compound  space group  case  method  result
sodium barium iridium hydride (NaBaIrH₆)  F4̄3m  Ru-for-Ir substitution (Ru_Ir), 1/4 substitution  DFT (r2SCAN)  energy of substitution 2.75 eV
lanthanum copper cobalt phosphide (LaCuCoP₂)  I4̄m2  (100) slab, 5.9 Å thick  BLYP  average DOS within approximately ±0.2 eV of the Fermi level 0.682 states/eV per atom; spin polarization around the Fermi energy -3.39 %; largest single-site spin moment (m_max) 0.786 μ_B
rubidium lithium zinc sulfide (RbLiZnS₂)  F222  -  DFT (r2SCAN)  mean atomic volume 21.6 A^3/atom
TaNbW4  P-3m1  (11-20) surface, 9.0 Å film  DFT (PBEsol)  surface formation energy 3.24 J/m2
BaSbAsP  Cm  -  hybrid DFT (HSE06)  theoretical energy gap 0.66 eV
wolframite-type ScNbO4  P2/c  Ca substituting for Sc, 1 in 4  DFT (PBEsol)  energy of substitution 3.85 eV
Mo₂CoNi intermetallic  P4/mmm  -  GAM  average DOS within approximately ±0.4 eV of the Fermi level 0.910 states/eV per atom; spin polarization around the Fermi energy 4.32 %; largest single-site spin moment (m_max) 0.984 μ_B
calcium tungsten boride (CaW₂B₆)  Immm  -  DFT (r2SCAN)  average DOS within approximately ±0.4 eV of the Fermi level 0.266 states/eV per atom
scandium nitride (Sc₂N)  -  (001) surface slab, ~7 Å thick, outermost Sc replaced by Ga  DFT (r2SCAN)  electron work function 3.01 eV
ordered WS₁.₅Te₀.₅  C2/m  2D form, 1-layer  PET-MAD-S 1.6+D3(BJ) (machine-learned potential)  cleavage energy E_cl 0.45 J/m2
lanthanum silver oxide (LaAgO)  P4/nmm  (100) slab, 10.0 Å thick  MACE-MPA-0 (machine-learned potential)  surface formation energy 0.67 J/m2
zirconium copper silicide (Zr₂CuSi₄)  Cmcm  (001) slab, 9.2 Å thick  DFT (r2SCAN)  mean nearest-neighbour distance 2.491 angstrom; slab thickness d between the centres of the outermost atoms 7.586 angstrom; smallest interatomic separation 2.248 angstrom